{"formula": "Zr3Rh2Ag", "sg": "P4/mmm", "xc": "r2SCAN meta-GGA", "distance between the nearest zirconium and rhodium atoms [Å]": 2.83, "distance between the nearest zirconium and silver atoms [Å]": 2.99}
{"formula": "cubic TiSc₆Se₈", "sg": "Fm-3m", "xc": "r2SCAN meta-GGA", "distance between the nearest scandium and selenium atoms [Å]": 2.71, "distance between the nearest titanium and selenium atoms [Å]": 2.71}
{"formula": "tetragonal Ga₄ZnPt₃Y₂", "sg": "P-4m2", "xc": "r2SCAN meta-GGA", "distance between the nearest platinum and gallium atoms [Å]": 2.44, "distance between the nearest zinc and gallium atoms [Å]": 2.53, "distance between the nearest yttrium and platinum atoms [Å]": 3.16}
{"formula": "orthorhombic InAgBa₂Te₅", "sg": "Cmc2₁", "xc": "r²SCAN+rVV10", "distance between the nearest silver and tellurium atoms [Å]": 2.76, "distance between the nearest indium and tellurium atoms [Å]": 2.77, "distance between the nearest barium and tellurium atoms [Å]": 3.45}
{"formula": "tetragonal CH₃CeO₇S", "sg": "P4₁", "xc": "r²SCAN+U", "distance between the nearest hydrogen and oxygen atoms [Å]": 0.97, "distance between the nearest hydrogen and carbon atoms [Å]": 1.10, "distance between the nearest carbon and oxygen atoms [Å]": 1.26, "distance between the nearest sulfur and oxygen atoms [Å]": 1.47, "distance between the nearest cerium and oxygen atoms [Å]": 2.40}
{"formula": "monoclinic ReErBaN₄", "sg": "P2₁/m", "xc": "r2SCAN meta-GGA", "distance between the nearest rhenium and nitrogen atoms [Å]": 1.77, "distance between the nearest erbium and nitrogen atoms [Å]": 2.30, "distance between the nearest barium and nitrogen atoms [Å]": 2.67}
{"formula": "monoclinic ZrAuKS₃", "sg": "P2₁/m", "xc": "r2SCAN meta-GGA", "distance between the nearest gold and sulfur atoms [Å]": 2.43, "distance between the nearest zirconium and sulfur atoms [Å]": 2.54, "distance between the nearest potassium and sulfur atoms [Å]": 3.15}
{"formula": "rhombohedral silver indium sulfide", "sg": "R-3m", "xc": "r2SCAN meta-GGA", "distance between the nearest silver and sulfur atoms [Å]": 2.35, "distance between the nearest indium and sulfur atoms [Å]": 2.62}
{"formula": "monoclinic Pu₃NaRb₄O₈", "sg": "C2/m", "xc": "r²SCAN+U", "distance between the nearest plutonium and oxygen atoms [Å]": 2.21, "distance between the nearest sodium and oxygen atoms [Å]": 2.52, "distance between the nearest rubidium and oxygen atoms [Å]": 2.81}
{"formula": "orthorhombic Ni₂NbTeSe", "sg": "Pnma", "xc": "r²SCAN+rVV10", "distance between the nearest nickel and selenium atoms [Å]": 2.35, "distance between the nearest nickel and tellurium atoms [Å]": 2.53, "distance between the nearest niobium and selenium atoms [Å]": 2.65}
{"formula": "monoclinic Mo₂Hf₄C₃As₃", "sg": "C2/c", "xc": "r2SCAN meta-GGA", "distance between the nearest molybdenum and carbon atoms [Å]": 2.18, "distance between the nearest hafnium and carbon atoms [Å]": 2.28, "distance between the nearest molybdenum and arsenic atoms [Å]": 2.67}
{"formula": "triclinic CuRuO₅As", "sg": "P-1", "xc": "r2SCAN meta-GGA", "distance between the nearest arsenic and oxygen atoms [Å]": 1.68, "distance between the nearest copper and oxygen atoms [Å]": 1.89, "distance between the nearest ruthenium and oxygen atoms [Å]": 1.92}
{"formula": "orthorhombic NiPt(NH₃)₄(C₂O₄)₂·4H₂O", "sg": "I222", "xc": "r²SCAN+U+rVV10", "distance between the nearest hydrogen and oxygen atoms [Å]": 0.98, "distance between the nearest nitrogen and hydrogen atoms [Å]": 1.02, "distance between the nearest carbon and oxygen atoms [Å]": 1.24, "distance between the nearest nickel and oxygen atoms [Å]": 2.00, "distance between the nearest nitrogen and platinum atoms [Å]": 2.05}
{"formula": "triclinic C₁₄H₁₈Cu₂N₂O₁₄", "sg": "P-1", "xc": "r²SCAN+rVV10", "distance between the nearest hydrogen and oxygen atoms [Å]": 0.97, "distance between the nearest hydrogen and carbon atoms [Å]": 1.08, "distance between the nearest carbon and oxygen atoms [Å]": 1.25, "distance between the nearest nitrogen and carbon atoms [Å]": 1.33, "closest C–C contact distance [Å]": 1.38, "distance between the nearest copper and oxygen atoms [Å]": 1.94}
{"formula": "triclinic C₈H₁₈Br₄Si₂", "sg": "P-1", "xc": "r²SCAN+rVV10", "distance between the nearest carbon and hydrogen atoms [Å]": 1.09, "closest C–C contact distance [Å]": 1.53, "distance between the nearest silicon and carbon atoms [Å]": 1.89, "distance between the nearest silicon and bromine atoms [Å]": 2.23}
{"formula": "Tl3Pu2TiSe6", "sg": "C2/m", "xc": "r²SCAN+rVV10", "distance between the nearest titanium and selenium atoms [Å]": 2.66, "distance between the nearest plutonium and selenium atoms [Å]": 2.90, "distance between the nearest thallium and selenium atoms [Å]": 3.23}
{"formula": "LaRuC2", "sg": "Cmcm", "xc": "r2SCAN meta-GGA", "closest C–C contact distance [Å]": 1.36, "distance between the nearest ruthenium and carbon atoms [Å]": 2.15, "distance between the nearest lanthanum and carbon atoms [Å]": 2.66}
{"formula": "monoclinic ordered La₃BiTe₀.₅Se₁.₅", "sg": "C2/m", "xc": "r²SCAN+rVV10", "distance between the nearest lanthanum and selenium atoms [Å]": 3.07, "distance between the nearest lanthanum and bismuth atoms [Å]": 3.24, "distance between the nearest lanthanum and tellurium atoms [Å]": 3.26}
{"formula": "monoclinic SnPd₈Sb₂", "sg": "C2/m", "xc": "r2SCAN meta-GGA", "distance between the nearest palladium and antimony atoms [Å]": 2.63, "distance between the nearest palladium and tin atoms [Å]": 2.73}
{"formula": "orthorhombic AuAg₃Sr₄", "sg": "Pmm2", "xc": "r2SCAN meta-GGA", "closest Ag–Ag contact distance [Å]": 2.88, "distance between the nearest silver and gold atoms [Å]": 2.92, "distance between the nearest strontium and silver atoms [Å]": 3.31, "distance between the nearest strontium and gold atoms [Å]": 3.31}
{"formula": "Ce2BrCl5", "sg": "Pm", "xc": "r²SCAN+U", "distance between the nearest cerium and chlorine atoms [Å]": 2.91, "distance between the nearest cerium and bromine atoms [Å]": 3.06}
{"formula": "tetragonal ordered RbI₀.₂₅Br₀.₇₅", "sg": "I4/mmm", "xc": "r²SCAN+rVV10", "distance between the nearest rubidium and bromine atoms [Å]": 3.36, "distance between the nearest rubidium and iodine atoms [Å]": 3.49}
{"formula": "hexagonal InRhSm", "sg": "P-62m", "xc": "r2SCAN meta-GGA", "distance between the nearest rhodium and indium atoms [Å]": 2.75, "distance between the nearest samarium and rhodium atoms [Å]": 3.03}
{"formula": "orthorhombic PdSrBa₂", "sg": "Immm", "xc": "r²SCAN+rVV10", "distance between the nearest strontium and palladium atoms [Å]": 3.06, "distance between the nearest barium and palladium atoms [Å]": 3.12}
{"formula": "SrCu2(TeO3)2Cl2", "sg": "P21", "xc": "r²SCAN+U", "distance between the nearest tellurium and oxygen atoms [Å]": 1.88, "distance between the nearest copper and oxygen atoms [Å]": 1.93, "distance between the nearest copper and chlorine atoms [Å]": 2.32, "distance between the nearest strontium and oxygen atoms [Å]": 2.46}
{"formula": "tetragonal PdNi₉Mn₂", "sg": "P4/mmm", "xc": "r2SCAN meta-GGA", "distance between the nearest manganese and nickel atoms [Å]": 2.50, "closest Ni–Ni contact distance [Å]": 2.50, "distance between the nearest nickel and palladium atoms [Å]": 2.52}
{"formula": "orthorhombic ytterbium(II) chloride", "sg": "Pbca", "xc": "r2SCAN meta-GGA", "distance between the nearest ytterbium and chlorine atoms [Å]": 2.74}
{"formula": "rhombohedral GaHf₂N", "sg": "R-3m", "xc": "r2SCAN meta-GGA", "distance between the nearest hafnium and nitrogen atoms [Å]": 2.24, "distance between the nearest hafnium and gallium atoms [Å]": 2.87}
{"formula": "hexagonal PdNdSb", "sg": "P6₃/mmc", "xc": "r2SCAN meta-GGA", "distance between the nearest palladium and antimony atoms [Å]": 2.65, "distance between the nearest neodymium and palladium atoms [Å]": 3.32}
{"formula": "tetragonal IrNi₃Mg₂Si₄", "sg": "P-4m2", "xc": "r2SCAN meta-GGA", "distance between the nearest nickel and silicon atoms [Å]": 2.23, "distance between the nearest iridium and silicon atoms [Å]": 2.35, "distance between the nearest magnesium and nickel atoms [Å]": 2.86}
{"formula": "orthorhombic UInAgTe₃", "sg": "Cmcm", "xc": "r²SCAN+rVV10", "distance between the nearest silver and tellurium atoms [Å]": 2.77, "distance between the nearest uranium and tellurium atoms [Å]": 3.08, "distance between the nearest indium and tellurium atoms [Å]": 3.41}
{"formula": "trigonal UBaKBr₆", "sg": "P-31c", "xc": "r²SCAN+U", "distance between the nearest uranium and bromine atoms [Å]": 2.93, "distance between the nearest barium and bromine atoms [Å]": 3.23, "distance between the nearest potassium and bromine atoms [Å]": 3.34}